Calculated properties

Task: estimate the r²SCAN result for an O atom (bonded to 2 In and 2 Ga; 3.18 Å from the defect) at an O vacancy holding one H (charge -1; as H on metal; the missing O was bonded to 2 In and 1 Zn; nearest metals In at 2.0 Å, In at 2.1 Å, Zn at 2.7 Å, Zn at 3.5 Å and In at 3.6 Å) in a-InGaZnO4 at a low density of 5.53 g/cm³ (remark: not checked against measurements; a learned potential made the glass; it may ionize in a larger cell; metals trap two of the electrons, and in HSE06 such forms are almost never as stable as charge +1; without the cell's charged background, about 0.2 eV higher per unit of positive charge; with the core hole its sign may differ).
Answer: initial-state O 1s core-level binding energy shift relative to the O average in the defect-free film 0.75 eV and change in the atom's initial-state O 1s binding energy on introducing the defect 0.15 eV

Q: What does r2SCAN+rVV10//rev-vdW-DF2 give for atomic fluorine adsorbed on molybdenum (110) (remark: the same calculation in rev-vdW-DF2 missed its lab check on binding energies)?
A: The G_ads (harmonic), 10 Pa, 200 °C is -4.13 eV, the G_ads (harmonic), 10 Pa, 300 °C is -3.92 eV and the G_ads (harmonic), 10 Pa, 400 °C is -3.71 eV.

Q: What does GGA-PBEsol give for wurtzite GaN alloyed with Sc at 25% of the cation sites ((0001) film, +1% biaxial strain, one Ga36Sc12N48 SQS) (remark: the same calculation in r2SCAN+rVV10 missed its lab check)?
A: The ε∞,⊥ is 6.21 and the high-frequency dielectric constant parallel to the c axis is 6.39.

Task: estimate the PBEsol + Landauer transport result for the hcp-Zr (32-53) twin GB (remark: the same calculation in r2SCAN missed its lab check; a lower structure may exist; may depend on the cell's size).
Answer: RA 2.56 fΩ m², R̄ 57.5 % and G/A (Landauer) 0.2248 ×10¹⁵ S/m²

Task: estimate the r²SCAN result for an O atom (bonded to 1 In, 1 Ga and 1 Zn; 3.34 Å from the defect) at interstitial H (charge +1; as a hydroxyl; nearest metals Zn at 2.3 Å, Ga at 2.4 Å, Zn at 2.9 Å, Zn at 3.0 Å and In at 3.0 Å) in amorphous In-Ga-Zn oxide (In:Ga:Zn = 2:1:1) (remark: such values missed their lab check; a learned potential made the glass; the structure isn't a minimum in HSE06).
Answer: NQCC C_Q for ¹⁷O 5.43 MHz and EFG asymmetry parameter η 0.57

Q: What does r2SCAN+rVV10 on rescaled rev-vdW-DF2 geometries give for the Ti5Si3(0001) slab with one B atom substituted at the Ti site 0.2 Å below its Si/Ti-terminated surface (off-site relaxation of B) (remark: the same calculation in rev-vdW-DF2 missed its lab check on pure metals; the slab may have a lower magnetic state)?
A: The substitution energy E_sub with BH3 gas minus 3/2 H2 as the B reservoir and solid Ti as the Ti reservoir is 0.62 eV and the segregation energy relative to the equivalent site 5.1 Å below the surface (negative if this site is favored) is -1.69 eV.

Task: estimate the r2SCAN+rVV10 result for the etch step *Al + *F → AlF(g) (the Al is an adatom, and takes F from the terrace) on NiAl(110) with 1.1 F per nm² on the terrace (cell area 0.92 nm²).
Answer: aluminum-fluorine distance in the transition-state geometry, for the bond that forms 2.57 Å, Al-F separation at the saddle point (bond broken in the reaction) 1.74 Å and lower-bound estimate of the imaginary harmonic frequency at the transition state 126 cm^-1

Task: estimate the TASK on r2SCAN+rVV10 geometries result for a shorted capacitor of wurtzite Al0.67Sc0.33N (0001) between Pt(111) electrodes (8 cation planes thick, ordered alloy with zigzag chains of the rarer cation, fcc Pt strained to fit the film, abrupt single-domain model, with 1/3 N removed for each outermost cation at its top interface) (remark: not checked against measurements; such voltages were far off in lab checks, mostly with the wrong sign).
Answer: built-in potential difference at zero D field (electron SBH, top minus bottom) -1.13 V

Q: What does r2SCAN on HSE06 geometries give for the iridium interstitial (Ir_{i}) in quartz (silica) (No. 154) (charge +1, spin 1, about C2 symmetry, nucleus: O with 2 Si at 1.66 to 1.67 Å and 1 Ir at 2.08 Å, 2.08 Å from the atom with the most spin, mean of 2 alike)?
A: The ¹⁷O quadrupolar coupling constant CQ is 5.73 MHz and the Voronoi spin population of the atom is 0.010 electrons.

Q: What does transition-state theory on rev-vdW-DF2//r2SCAN+rVV10 give for bis(2,4-dimethylpentadienyl)ruthenium adsorbed on a full inhibitor layer of acetylacetone (enol) (bound by Hacac + NH2* → C5H7O2* + NH3; 3.4 per nm²), less one molecule per cell, on a-Si3N4 with 4.3 NH2/nm² and 4.3 NH/nm² (lateral cell area 1.16 nm², under 10 Pa of gas) (remark: not checked against measurements; one patch of a glass that a learned potential made; the slab has a lower form; with estimated vibrations)?
A: The log10 of the equilibrium fractional coverage by the intact molecule at 250 °C, ignoring reactions is -8.2.

Task: estimate the HSE06 on r2SCAN+rVV10 geometries result for an isolated slab with 8 metal-atom layers built from bulk ferroelectric Pca21 Hf0.5Zr0.5O2 in the (011) orientation (polar axis c, Hf and Zr in alternate planes, in-plane lattice relaxed, with areas as cut, with 1 × (OH⁻ added on the positive face and H⁺ added on the negative face) per 37 Å² cell) (remark: not checked against measurements; sensitive to the arrangement of H; the k-mesh can miss a band edge).
Answer: E_vac − E_CBM(bulk) at the positive polar face 2.42 eV and electron affinity χ of the negatively poled surface, referenced to the bulk conduction band minimum 1.26 eV

Task: estimate the RPBE//r2SCAN+rVV10 result for the removal of one surface atom as W(g) on O-covered W(110) at a coverage of 10.6 O atoms/nm², starting from the clean surface (cell area 0.85 nm²) (remark: not checked against measurements; an upper bound).
Answer: energy of removal at the most favourable site found, using surface ligands where any are needed 9.19 eV